Computed values

| Formula | Space group | Method | Mean first-shell distance ⟨R⟩ for the Ag site [angstrom] |
|---|---|---|---|
| Ag2H2OS | Pm, monoclinic | GGA-PBEsol | 2.735 |